Computed values

MACE-MPA-0 (machine-learned potential) gives a neutral missing oxygen atom (site 2 of 2) in Ba2RuAlO6 in R-3m (40-atom supercell, elemental reference states) (remark: not the ground state) a defect formation energy of 2.9 eV.

PBEsol predicts that Ni4MnFe3 in I4/mmm has a Voigt–Reuss–Hill shear modulus of 104.9 GPa, a VRH Young's modulus of 267.4 GPa, a largest normal-mode wavenumber at the simulation cell's Brillouin-zone center of 319.4 cm^-1, a Poisson's ratio (Hill) of 0.275, a longitudinal wave speed c_L in a polycrystal of 6.184 km s⁻¹ and a v_t (polycrystal) of 3.446 km s⁻¹.

PBEsol gives oxygen at the nitrogen position (site 2 of 3) in Nb4VN5 in P-6m2 (on 1 of 20 sublattice sites) a substitution energy of -1.1 eV.

PBEsol predicts that a (110) slab of FeCo5 in P4/mmm (t_film = 5.2 Å) has a mean nearest-neighbour distance of 2.424 angstrom, a film thickness measured between the outermost atomic centers of 3.512 angstrom and a smallest interatomic separation of 2.404 angstrom.